Relaxed structures from a DFT study of interstitial Cu at the Te core of the 30° Shockley partial in CdTe (F-43m)

They can include metastable forms and reference structures, such as a clean host or a free molecule. Learned potentials proposed many of the starting structures, and made any amorphous part.

The defect in the dipole's cell (Cd288CuTe288, charge +3), relaxed in r2SCAN:
577
Lattice="24.8616 -22.7179 1.0841 23.4425 22.7179 -1.3517 0 0 18.5481" pbc="T T T"
Cd 33.17 11.852 -0.657
Cd 17.096 11.757 -0.564
Te 17.132 14.612 -0.557
Te 27.874 7.079 -0.459
Cd 22.487 7.998 -0.458
Cd 30.532 8.05 -0.53
Te 22.475 10.837 -0.495
Te 30.512 10.88 -0.548
Cd 25.152 11.794 -0.492
Te 25.18 14.634 -0.463
Cd 19.824 15.547 -0.475
Cd 27.852 15.603 -0.503
Cd 27.948 4.248 -0.364
Te 19.893 18.396 -0.389
Te 27.922 18.443 -0.413
Cd 22.585 19.361 -0.37
Te 22.84 -0.489 -0.087
Te 30.883 -0.505 -0.14
Cd 25.508 0.462 -0.127
Cd 33.497 0.517 -0.138
Cd 17.683 0.524 0.013
Cd 23.043 -3.319 0.096
Cd 31.116 -3.342 0.102
Te 20.369 -4.263 0.208
Te 36.634 -4.21 0.197
Cd 20.441 -7.103 0.276
Cd 36.61 -7.092 0.307
Te 17.759 -8.012 0.442
Cd 15.062 -3.437 0.466
Te 15.076 -0.58 0.491
Cd 12.397 -7.119 0.622
Cd 39.343 -3.387 0.606
Te 12.389 -4.281 0.722
Te 9.726 -8.037 0.75
Cd 7.145 -3.296 0.86
Te 39.604 -0.51 0.915
Te 47.608 -0.513 0.854
Cd 44.957 0.456 0.918
Cd 12.425 0.554 0.92
Te 7.367 -0.456 0.989
Cd 4.685 0.486 1.075
Te 4.877 3.32 1.3
Cd 7.564 4.276 1.299
Cd 39.953 4.369 1.325
Te 12.971 3.307 1.37
Te 7.647 7.114 1.403
Te 39.925 7.175 1.415
Cd 10.342 8.026 1.462
Cd 37.243 0.755 1.564
Te 37.251 3.511 1.634
Cd 34.534 8.124 1.629
Cd 13.071 11.798 1.614
Cd 15.722 4.103 1.692
Te 15.732 6.969 1.703
Te 34.532 10.942 1.651
Te 31.895 7.115 1.783
Cd 18.413 7.949 1.807
Te 18.434 10.801 1.762
Te 26.495 10.853 1.826
Cd 21.117 11.757 1.823
Cd 29.163 11.819 1.774
Te 21.158 14.604 1.844
Te 29.179 14.655 1.812
Te 21.237 3.274 1.915
Cd 31.936 4.292 1.863
Te 23.842 7.061 1.868
Cd 26.516 8.018 1.857
Cd 23.837 15.567 1.859
Te 23.909 18.41 1.943
Cd 26.584 19.391 1.91
Te 29.307 3.292 1.958
Cd 23.919 4.227 1.96
Te 26.892 -0.499 2.179
Te 34.875 -0.502 2.193
Cd 21.52 0.462 2.242
Cd 29.541 0.47 2.165
Cd 24.399 -18.457 2.436
Te 24.41 -4.275 2.4
Te 32.506 -4.258 2.433
Cd 27.081 -3.331 2.378
Te 18.846 -0.496 2.407
Te 21.719 -19.433 2.515
Te 24.473 -15.622 2.528
Cd 27.152 -14.662 2.483
Te 27.182 -11.822 2.521
Cd 29.862 -10.88 2.517
Te 29.86 -8.034 2.488
Cd 24.48 -7.112 2.498
Cd 32.545 -7.115 2.529
Cd 35.199 -3.369 2.478
Cd 19.047 -3.333 2.534
Cd 19.177 -14.648 2.628
Te 35.242 -11.839 2.577
Cd 21.838 -10.888 2.583
Te 21.806 -8.055 2.57
Te 37.955 -8.053 2.642
Te 19.159 -11.826 2.679
Cd 40.654 -7.159 2.842
Cd 16.418 -7.087 2.783
Te 16.369 -4.238 2.843
Cd 13.772 -10.863 2.864
Te 13.751 -8.032 2.932
Te 40.711 -4.295 2.922
Cd 43.425 -3.375 3.014
Cd 8.399 -7.092 3.08
Cd 11.123 -3.333 3.086
Te 8.448 -4.255 3.179
Te 43.608 -0.527 3.226
Cd 40.996 0.506 3.239
Te 11.319 -0.485 3.297
Cd 8.645 0.509 3.348
Te 3.309 -0.485 3.367
Cd 0.645 0.469 3.439
Te 8.907 3.33 3.626
Te 41.186 3.311 3.626
Cd 11.604 4.269 3.681
Cd 38.583 8.102 3.747
Te 11.678 7.101 3.806
Te 35.895 7.209 3.938
Te 14.41 10.828 3.946
Cd 35.856 4.41 3.966
Cd 14.388 7.97 4
Cd 33.168 11.845 3.978
Te 17.13 3.183 4.099
Te 19.784 7.015 4.134
Cd 30.536 8.048 4.105
Te 22.466 10.82 4.143
Te 30.509 10.877 4.087
Cd 17.097 11.764 4.073
Cd 25.142 11.783 4.146
Te 17.132 14.617 4.08
Cd 27.839 15.594 4.136
Te 33.283 3.319 4.189
Cd 19.835 4.174 4.211
Te 27.877 7.082 4.175
Cd 22.469 7.978 4.179
Te 25.169 14.624 4.175
Cd 19.824 15.55 4.162
Te 19.892 18.399 4.248
Te 27.896 18.433 4.224
Te 25.3 3.288 4.283
Cd 27.958 4.253 4.268
Cd 22.584 19.365 4.267
Te 22.932 -0.509 4.513
Te 30.882 -0.506 4.502
Cd 25.582 0.47 4.493
Cd 33.496 0.514 4.501
Te 25.715 -19.416 4.748
Cd 28.396 -18.444 4.704
Te 28.44 -4.266 4.706
Cd 23.085 -3.34 4.724
Cd 31.119 -3.343 4.739
Cd 20.431 -18.453 4.843
Te 28.484 -15.606 4.798
Cd 31.167 -14.652 4.803
Te 31.212 -11.808 4.838
Cd 25.841 -10.886 4.842
Te 25.823 -8.045 4.819
Cd 28.501 -7.11 4.803
Te 20.426 -4.311 4.809
Te 36.632 -4.208 4.833
Cd 17.616 0.483 4.801
Te 20.473 -15.624 4.941
Cd 23.153 -14.669 4.853
Te 23.163 -11.834 4.9
Cd 33.903 -10.883 4.891
Te 33.92 -8.025 4.857
Cd 20.473 -7.147 4.902
Cd 36.609 -7.09 4.945
Cd 17.815 -10.933 5.009
Te 17.806 -8.106 5.026
Te 15.117 -11.796 5.17
Cd 39.343 -3.388 5.242
Cd 12.403 -7.153 5.274
Cd 15.069 -3.506 5.266
Te 9.724 -8.046 5.389
Te 12.387 -4.316 5.405
Cd 7.116 -3.301 5.508
Te 47.613 -0.509 5.486
Te 7.258 -0.46 5.622
Te 39.606 -0.511 5.551
Cd 44.96 0.455 5.553
Cd 4.596 0.502 5.702
Cd 12.43 0.566 5.696
Te 4.859 3.328 5.942
Cd 7.548 4.286 5.943
Te 15.037 -0.664 6.03
Te 12.976 3.319 6.023
Cd 39.954 4.366 5.962
Te 7.639 7.123 6.041
Te 39.926 7.171 6.051
Cd 10.333 8.038 6.13
Cd 37.245 0.754 6.201
Te 37.251 3.51 6.272
Te 15.731 6.989 6.338
Cd 34.529 8.111 6.268
Te 34.519 10.927 6.29
Cd 13.071 11.8 6.254
Cd 15.732 4.134 6.37
Te 31.889 7.11 6.422
Cd 18.419 7.954 6.442
Te 18.435 10.805 6.396
Cd 29.164 11.814 6.412
Te 29.169 14.648 6.45
Te 21.269 3.283 6.544
Cd 31.934 4.288 6.502
Te 23.85 7.072 6.503
Cd 26.525 8.022 6.493
Te 26.495 10.855 6.464
Cd 21.119 11.758 6.459
Te 21.156 14.605 6.48
Cd 23.835 15.568 6.497
Te 29.305 3.291 6.595
Cd 23.946 4.243 6.589
Te 23.902 18.411 6.582
Cd 26.577 19.394 6.553
Te 26.89 -0.494 6.838
Te 34.877 -0.502 6.832
Cd 21.705 0.496 6.84
Cd 29.541 0.469 6.811
Cd 27.089 -3.326 7.019
Te 19.087 -0.571 6.95
Cd 24.396 -18.456 7.073
Cd 27.15 -14.661 7.12
Te 29.86 -8.033 7.127
Cd 24.484 -7.113 7.141
Te 24.419 -4.274 7.05
Te 32.506 -4.258 7.072
Cd 35.199 -3.37 7.117
Te 21.718 -19.434 7.153
Te 24.471 -15.621 7.167
Te 27.181 -11.821 7.159
Te 35.239 -11.83 7.224
Cd 21.835 -10.893 7.226
Cd 29.862 -10.879 7.156
Te 21.81 -8.059 7.223
Cd 32.546 -7.117 7.169
Cd 19.136 -3.409 7.152
Cd 19.179 -14.65 7.272
Te 19.155 -11.828 7.334
Te 37.954 -8.051 7.28
Cd 16.468 -7.338 7.389
Te 16.542 -4.511 7.409
Cd 13.759 -10.894 7.507
Cd 40.652 -7.157 7.48
Te 13.747 -8.067 7.584
Te 40.709 -4.293 7.56
Cd 8.389 -7.109 7.719
Cd 43.423 -3.374 7.652
Cd 11.075 -3.347 7.744
Te 8.412 -4.276 7.817
Te 11.076 -0.496 7.919
Te 43.609 -0.526 7.863
Cd 40.996 0.505 7.877
Te 3.293 -0.482 8.025
Cd 8.45 0.555 7.985
Cd 0.631 0.469 8.084
Te 8.893 3.349 8.269
Te 41.185 3.311 8.265
Cd 11.619 4.24 8.359
Cd 38.586 8.095 8.385
Te 11.678 7.078 8.456
Cd 35.856 4.408 8.605
Te 35.897 7.206 8.577
Cd 14.385 7.965 8.646
Te 14.408 10.824 8.585
Cd 33.175 11.858 8.619
Te 17.21 3.227 8.706
Cd 30.539 8.055 8.744
Te 30.517 10.884 8.725
Cd 17.095 11.76 8.71
Te 17.13 14.615 8.717
Te 15.08 -0.671 8.837
Te 33.283 3.318 8.828
Cd 19.892 4.218 8.846
Te 19.806 7.05 8.768
Te 27.88 7.086 8.813
Cd 22.49 7.997 8.819
Te 22.473 10.836 8.781
Cd 25.151 11.791 8.785
Te 25.171 14.63 8.813
Cd 19.822 15.549 8.799
Cd 27.841 15.596 8.777
Te 25.302 3.293 8.923
Cd 27.96 4.256 8.906
Te 19.888 18.398 8.885
Te 27.894 18.434 8.864
Cd 22.579 19.364 8.907
Te 30.885 -0.505 9.146
Cd 33.499 0.514 9.141
Te 22.922 -0.496 9.201
Cd 17.713 0.468 9.174
Cd 25.575 0.474 9.159
Cd 28.384 -18.437 9.348
Te 25.705 -19.415 9.388
Te 28.48 -15.6 9.438
Cd 31.164 -14.65 9.448
Cd 28.501 -7.108 9.442
Te 28.44 -4.265 9.35
Cd 23.1 -3.328 9.372
Cd 31.119 -3.342 9.379
Cd 20.43 -18.453 9.482
Cd 23.152 -14.668 9.494
Te 23.162 -11.832 9.543
Te 31.211 -11.806 9.478
Cd 25.84 -10.885 9.481
Cd 33.902 -10.884 9.543
Te 25.823 -8.045 9.464
Te 33.92 -8.025 9.498
Te 20.443 -4.302 9.49
Te 36.632 -4.208 9.472
Te 20.473 -15.624 9.585
Cd 20.475 -7.139 9.551
Cd 36.608 -7.09 9.584
Cd 15.11 -3.493 9.602
Cd 17.823 -10.942 9.682
Te 17.818 -8.118 9.728
Te 15.123 -11.804 9.809
Cd 12.412 -7.098 9.915
Cd 39.343 -3.387 9.88
Te 9.741 -8.031 10.022
Te 12.426 -4.259 10.032
Te 47.604 -0.51 10.131
Cd 7.113 -3.303 10.154
Te 39.608 -0.51 10.191
Cd 12.428 0.513 10.182
Cd 44.953 0.456 10.194
Te 7.228 -0.465 10.308
Cd 4.577 0.506 10.369
Te 13.054 3.241 10.642
Te 4.855 3.333 10.579
Cd 7.546 4.291 10.595
Cd 39.954 4.366 10.602
Te 7.64 7.127 10.683
Te 39.927 7.171 10.692
Cd 37.247 0.753 10.843
Cd 10.346 8.012 10.79
Te 37.252 3.51 10.911
Cd 34.534 8.122 10.904
Te 34.531 10.939 10.926
Cd 13.069 11.797 10.893
Cd 15.798 4.112 10.996
Te 15.739 6.975 10.97
Te 18.435 10.807 11.034
Cd 29.171 11.827 11.048
Cd 31.936 4.293 11.139
Te 23.854 7.068 11.141
Te 31.895 7.115 11.06
Cd 18.419 7.956 11.077
Cd 26.526 8.025 11.131
Te 26.504 10.86 11.101
Cd 21.119 11.761 11.097
Te 21.155 14.607 11.119
Te 29.191 14.663 11.084
Cd 23.835 15.568 11.136
Te 21.261 3.285 11.189
Te 29.306 3.294 11.234
Cd 23.94 4.235 11.23
Te 23.901 18.41 11.22
Cd 26.575 19.389 11.193
Te 26.895 -0.495 11.488
Te 34.878 -0.501 11.473
Cd 21.525 0.471 11.472
Cd 29.544 0.473 11.454
Te 18.862 -0.509 11.559
Cd 24.391 -18.454 11.713
Te 24.417 -4.27 11.705
Te 32.506 -4.254 11.712
Cd 27.087 -3.328 11.665
Te 21.713 -19.433 11.795
Te 24.469 -15.619 11.808
Cd 27.147 -14.659 11.762
Te 27.178 -11.818 11.8
Cd 29.859 -10.877 11.795
Te 29.859 -8.031 11.767
Cd 24.483 -7.108 11.785
Cd 32.543 -7.112 11.806
Cd 35.2 -3.369 11.755
Cd 19.065 -3.343 11.768
Cd 19.181 -14.654 11.921
Te 35.243 -11.85 11.865
Cd 21.838 -10.885 11.871
Te 21.809 -8.051 11.876
Te 37.954 -8.055 11.917
Te 19.164 -11.832 11.999
Cd 16.436 -7.136 12.006
Te 16.41 -4.3 11.972
Cd 13.771 -10.87 12.135
Cd 40.653 -7.16 12.118
Te 13.76 -8.043 12.208
Te 40.71 -4.296 12.197
Cd 8.412 -7.076 12.349
Cd 43.423 -3.376 12.291
Te 8.475 -4.243 12.44
Cd 11.128 -3.215 12.384
Te 43.61 -0.528 12.505
Cd 40.998 0.506 12.517
Te 11.292 -0.392 12.612
Cd 8.625 0.515 12.582
Te 3.278 -0.487 12.681
Cd 0.62 0.47 12.731
Te 8.922 3.335 12.889
Te 41.186 3.312 12.905
Cd 11.676 4.135 12.999
Cd 38.587 8.111 13.021
Te 11.7 7.004 13.089
Cd 35.856 4.416 13.241
Te 35.899 7.215 13.214
Te 14.408 10.813 13.219
Cd 14.383 7.952 13.276
Cd 17.093 11.756 13.348
Cd 33.172 11.854 13.253
Te 17.204 3.241 13.367
Te 19.806 7.054 13.404
Cd 30.536 8.052 13.381
Te 22.477 10.838 13.417
Te 30.514 10.882 13.362
Cd 25.154 11.794 13.421
Te 17.13 14.612 13.355
Te 25.179 14.633 13.448
Cd 19.822 15.548 13.439
Cd 27.85 15.599 13.408
Te 33.284 3.322 13.466
Cd 19.881 4.221 13.489
Cd 27.954 4.252 13.545
Te 27.878 7.082 13.451
Cd 22.491 8 13.454
Te 19.891 18.397 13.524
Te 27.913 18.438 13.495
Cd 22.583 19.362 13.548
Te 25.294 3.29 13.564
Te 14.895 -0.581 13.783
Te 22.86 -0.491 13.802
Te 30.883 -0.503 13.789
Cd 25.523 0.466 13.779
Cd 33.497 0.518 13.781
Cd 17.522 0.454 13.887
Te 25.705 -19.416 14.024
Cd 28.385 -18.44 13.986
Te 28.439 -4.264 13.994
Cd 23.049 -3.322 14.004
Cd 31.118 -3.34 14.019
Cd 20.43 -18.45 14.126
Te 28.48 -15.602 14.075
Cd 23.153 -14.664 14.135
Cd 31.162 -14.649 14.086
Te 31.212 -11.805 14.114
Cd 25.841 -10.883 14.123
Te 25.822 -8.042 14.107
Te 33.921 -8.023 14.131
Cd 28.5 -7.108 14.083
Te 20.379 -4.266 14.107
Te 36.634 -4.21 14.108
Te 20.474 -15.621 14.234
Te 23.163 -11.829 14.187
Cd 33.902 -10.879 14.17
Cd 20.45 -7.104 14.183
Cd 36.611 -7.092 14.221
Cd 17.805 -10.871 14.305
Te 17.776 -8.04 14.331
Cd 15.073 -3.363 14.306
Te 15.121 -11.787 14.445
Cd 12.406 -7.119 14.537
Cd 39.343 -3.388 14.517
Te 12.419 -4.292 14.648
Te 9.733 -8.037 14.657
Cu 12.495 0.506 14.739
Cd 7.137 -3.305 14.767
Te 39.605 -0.511 14.826
Te 47.61 -0.513 14.782
Cd 44.957 0.451 14.837
Te 7.283 -0.463 14.89
Cd 4.622 0.499 14.989
Te 4.87 3.328 15.209
Cd 7.563 4.281 15.2
Cd 39.956 4.376 15.238
Te 13.013 3.048 15.289
Te 7.647 7.119 15.312
Te 39.927 7.182 15.327
Cd 10.35 8.019 15.378
Cd 37.248 0.761 15.476
Te 37.254 3.517 15.546
Cd 34.531 8.122 15.542
Cd 13.073 11.792 15.526
Cd 15.667 4.106 15.584
Te 15.729 6.968 15.608
Te 34.527 10.939 15.563
Te 31.892 7.113 15.697
Cd 18.412 7.946 15.712
Te 18.434 10.8 15.671
Te 26.503 10.86 15.738
Cd 21.116 11.758 15.733
Cd 29.171 11.826 15.685
Te 29.188 14.662 15.721
Te 21.258 3.286 15.829
Cd 31.931 4.29 15.776
Te 23.852 7.07 15.778
Cd 26.525 8.024 15.768
Te 21.16 14.606 15.755
Cd 23.84 15.569 15.771
Cd 26.594 19.392 15.824
Te 29.3 3.291 15.872
Cd 23.935 4.237 15.871
Te 23.916 18.412 15.857
Te 26.86 -0.493 16.113
Te 34.883 -0.5 16.107
Cd 21.536 0.471 16.113
Cd 29.515 0.468 16.086
Te 18.874 -0.501 16.21
Te 24.389 -4.262 16.33
Te 32.51 -4.256 16.347
Cd 27.065 -3.325 16.296
Te 21.719 -19.438 16.431
Cd 24.397 -18.458 16.353
Te 24.474 -15.624 16.443
Cd 27.152 -14.663 16.4
Te 27.185 -11.823 16.435
Cd 29.864 -10.88 16.432
Te 29.864 -8.034 16.402
Cd 24.468 -7.1 16.418
Cd 32.547 -7.113 16.442
Cd 35.203 -3.368 16.391
Cd 19.041 -3.335 16.429
Cd 14.354 -0.276 16.449
Te 35.244 -11.846 16.489
Cd 21.827 -10.868 16.503
Te 21.789 -8.033 16.503
Cd 19.172 -14.616 16.553
Te 19.144 -11.791 16.622
Te 37.955 -8.058 16.553
Te 16.382 -4.285 16.649
Cd 16.426 -7.123 16.656
Cd 13.767 -10.868 16.775
Te 13.752 -8.041 16.845
Cd 40.653 -7.161 16.755
Te 40.709 -4.297 16.834
Cd 43.422 -3.377 16.928
Cd 8.41 -7.083 16.984
Cd 11.114 -3.252 16.965
Te 11.317 -0.4 16.967
Te 8.461 -4.247 17.076
Te 43.604 -0.529 17.142
Cd 40.993 0.508 17.151
Cd 8.593 0.555 17.177
Te 3.323 -0.485 17.313
Cd 0.657 0.466 17.368
Te 8.925 3.348 17.521
Te 41.185 3.313 17.539
Cd 11.667 4.209 17.51
Te 11.69 7.054 17.7
Cd 38.588 8.114 17.659
Te 35.9 7.216 17.85
Cd 35.857 4.417 17.878
Cd 14.387 7.957 17.912
Te 14.41 10.817 17.858
Te 17.174 3.252 17.972
Te 19.8 7.054 18.044
Te 33.285 3.322 18.1
Cd 19.864 4.223 18.116
Te 25.287 3.287 18.204
Cd 28.4 -18.447 18.619
Te 28.438 -4.266 18.615
Te 25.718 -19.418 18.661
Te 28.487 -15.609 18.712
Cd 31.17 -14.656 18.716
Te 25.824 -8.045 18.728
Cd 28.501 -7.109 18.713
Cd 20.43 -18.451 18.754
Te 20.474 -15.622 18.849
Cd 23.153 -14.667 18.765
Te 23.164 -11.832 18.807
Te 31.214 -11.812 18.75
Cd 25.842 -10.885 18.752
Cd 33.904 -10.884 18.8
Te 33.922 -8.026 18.767
Cd 17.798 -10.847 18.947
Te 15.121 -11.783 19.082
